Computed values

triclinic FeN$_{4}$ (P$\bar{1}$) | DFT (PBEsol) | lowest ω$_{opt}$(Γ) (< 0 if imaginary): 346.1 cm-1
RuNiCu4 (P4/mmm) | SevenNet-l3i5 (machine-learned potential) | Voigt–Reuss–Hill shear modulus: 49.20 GPa | VRH-averaged elastic modulus E: 135.8 GPa | second-order elastic constant C$_{11}$: 257.5 GPa | second-order elastic constant C$_{12}$: 138.9 GPa | second-order elastic constant C$_{13}$: 173.9 GPa | second-order elastic constant C$_{33}$: 209.6 GPa
tetragonal YNiLiSi$_{2}$ (I$\bar{4}$m2) | LAK | average DOS within approximately ±0.2 eV of the Fermi level: 0.407 states/eV per atom
orthorhombic Nb$_{2}$VCu$_{2}$ (Fmmm) | PET-OMAD-S (machine-learned potential) | max. Γ phonon freq. (computed cell): 281.3 cm-1
orthorhombic RbTlGeCl$_{5}$Br (Imm2) | DFT (PBEsol) | m$_{e}$*: 0.43 m_0
rhombohedral ScInSSe (R3m) | AK13 | m$_{e}$*: 0.49 m_0
BaCd2N2 (P-3m1) | r2SCAN meta-GGA | volume per atom: 18 Å^3/atom
hexagonal ScAg$_{5}$ (P$\bar{6}$2m) | r²SCAN+SOC | volume per atom: 18 Å^3/atom